Simulation summary

the reaction HBr* → Br* + H* on Si-terminated C54-TiSi2(111) precovered with 8.8 Br per nm² (1.36 nm² cell) was studied in r²SCAN+rVV10//rev-vdW-DF2 (remark: the same calculation in rev-vdW-DF2 missed its lab check on clean surfaces' barriers; the surface itself rearranges; an adsorbed state may be short-lived; the layer has a lower arrangement that the search missed; the layer rearranges into a higher form than its reference, and a lower one may exist; the search may have missed a lower arrangement of the layer; may include a further rebuilding of the surface; the layer is metastable), where its reaction barrier measured from the adsorbed reactant equals 1.13 eV.